{"compound": "wurtzite AlN", "system": "antimony substituting for aluminum, charge state +2, free-carrier scattering neglected, defect concentration 1 × 10²⁰ cm⁻³", "method": "r2SCAN + T-matrix and Boltzmann transport", "remark": "this method missed its lab check on dopants that give free carriers; the defect's scattering is probably a little low", "κ_lat perpendicular to c at 300 K [W/m-K]": 128, "lattice thermal conductivity along the c axis at 300 K [W/m-K]": 126}